First-principles data

| Formula | Symmetry | System | Functional | Cell parameter a [Å] | c-axis lattice parameter [Å] | Volumetric mass density [g cm⁻³] | Average distance from each atom to its closest neighbor [Å] | Smallest first-neighbour distance of tungsten [Å] | Longest W bond length in the first coordination shell [Å] |
|---|---|---|---|---|---|---|---|---|---|
| ordered WS$_{1.75}$Te$_{0.25}$ | P3m1 | -3% strain applied along the [11$\bar{2}$0] axis | PBE+D3(BJ) | 3.183 | 24.77 | 8.465 | 2.422 | 2.386 | 2.717 |